First-principles data

Q: What does r2SCAN+rVV10 give for a surface C atom (bonded to 3 C, and to C of the adsorbate; 0.1 Å above the adsorbate-free surface's top heavy atom; one of 3 alike) beside intact adsorbed acetylacetone (enol) on clean diamond C(100)(2×1), symmetric-dimer reconstruction (surface concentration Γ = 0.99 nm⁻²) (remark: at best metastable, as a reacted form is lower)?
A: The shortest C–C bond is 1.53 angstrom, the C-C bond length (max) is 1.59 angstrom and the d(C_surf–C_ads) is 1.59 angstrom.